Simulation summary

compound & symmetry & case & theory & remark & substitution energy [eV] \\
\hline
hcp Co & P63/mmc & Mn substituting for Co, 1 in 36 & PET-OMat-S (machine-learned potential) & - & 0.29 \\
rutile iridium dioxide & - & N$_{\mathrm{O}}$, 1 in 16 & PBEsol & doubtful: it includes the strain energy of another functional's geometry & 1.71 \\
WSnS2Se2 & P3m1 & Mo substituting for W, 1 in 4 & LDA & doubtful: it includes the strain energy of another functional's geometry & -0.42 \\
Li$_{16}$N$_8$Nb$_2$O & R-3, no. 148 & C$_{\mathrm{N}}$ (site 1 of 2), 1 in 8 & PBE & - & 4.03 \\
C$_2$HfSi & P3m1, no. 156 & Al$_{\mathrm{Si}}$ (site 1 of 2), 1 in 8 & r2SCAN & - & 1.00 \\
ZnS & R3m & P substituting for S, under -1% of biaxial strain in the (111) plane, 1 in 16 & PBE & doubtful: it includes the strain energy of another functional's geometry & 2.32 \\
silicon carbide (SiC) & P3m1, no. 156 & N$_{\mathrm{C}}$ (site 5 of 5), 1 in 20 & PBE & - & 0.06 \\
Ge$_3$Si$_2$Sn & P1, no. 1 & In$_{\mathrm{Sn}}$ (site 2 of 2), 1 in 4 & rev-vdW-DF2 & doubtful: it includes the strain energy of another functional's geometry & 0.32 \\
ordered W$_{0.5}$Mo$_{0.5}$Te$_2$ & P-6m2, no. 187 & Se$_{\mathrm{Te}}$ (next to 3 Mo), 1 in 16 & LDA & doubtful: it includes the strain energy of another functional's geometry & -0.62 \\
Hg$_6$O$_7$Si$_2$ & C2/m, no. 12 & Ga$_{\mathrm{Si}}$, 1 in 4 & SevenNet-0 (machine-learned potential) & - & 4.00 \\
C$_5$Hf$_2$NbTa$_2$ & Cm, no. 8 & Zr$_{\mathrm{Ta}}$ (site 2 of 2), 1 in 6 & PBE & doubtful: it relaxed to a cell whose proportions differ from the given one's by over 8% & -0.59 \\
zinc-blende Si$_{0.5}$Ge$_{0.5}$ & F-43m, no. 216 & Sb$_{\mathrm{Si}}$, 1 in 16 & MACE-MPA-0 (machine-learned potential) & - & 0.26 \\